DFT results

hydroxylated α-cristobalite SiO2(101) (single silanols, 4.9 OH/nm²), band of the skeletal bend at CH bonded to two C and Mg (mixed with the bend of CH bonded to two C and Mg; the higher in wavenumber of 2 such; 2 modes per cell) at the reacting site after the step O-SiMe3* + MgCp2 → O-Mg(C5H5)* + Si(C5H5)Me3 (earlier: SiMe3(NMe2) binds at O-H and loses NMe2 as HNMe2), cell area 1.6 nm²
functional: PBEsol
remark: such values missed their lab check in r2SCAN+rVV10; the product may have lower forms
harmonic wavenumber (intensity-weighted mean): 833 cm-1